Simulation summary

HSE06 predicts that tetragonal CuTaF6 (P4_2/mcm, No. 132) has a formation energy of -2.83 eV/atom.
vdW-DF3-opt1 predicts that Hf2N2Se (P63/mmc) has a formation energy of -1.88 eV/atom.